Computed values

Crystal, Symmetry, Case, Theory, Result, experiment
AlBePTe, R3m, point defect Si_P, "r2SCAN, against HSE06's band edges", "Si's acceptor level above the valence-band top 0.70 eV; defect's deepest level, from the nearer band edge 0.70 eV", -
(10-1) ClI2Y2 surface, C2/m, -, r2SCAN+rVV10, surface energy 0.16 J/m², -
Hf6N10ScTi, C2/m, point defect He_i, r2SCAN, binding energy of one added He atom -2.60 eV; volume that one added He atom takes up 8.9 Å³; change of the cell's net moment with one He atom added 0.00 μB, -
Hg10LiO18RuZn6, P1, -, r2SCAN, shear modulus 18 GPa; Young's modulus 51 GPa, -
Be7CdGe7N16Si, P1, -, r2SCANh, volume 9.5 Å³ per atom, -
(0001) Ni5O15Ta4 surface, R-3, slab: large, the study of adsorption in HSE06 (starting from r2SCAN's structures), adsorption energy of OH by HSE06 1.36 eV, -
(103) Ag2Br4Cs3F5H4 surface, P-42m, -, r2SCAN+rVV10, surface energy 0.26 J/m², -
tetragonal zinc diphosphide, -, -, r2SCAN, formation energy -0.33 eV per atom, "formation enthalpy = -101.7 kJ/mol (tetragonal, 298 K)"
Ge3Mg2O8, P4332, -, HSE06, calculated band gap 5.41 eV, -
(001) Al4FrLiSb2Te4 surface, I-4m2, -, band alignment in G0W0 (on r2SCAN's bands), ionisation energy by G0W0 2.62 eV; electron affinity by G0W0 at the most stable face 0.38 eV, -
HfZnGa2, P42/mmc, -, r2SCAN, bulk modulus 116 GPa, -
O6TeZr2, P21/c, -, HSEsol, volume 12.3 Å³ per atom, -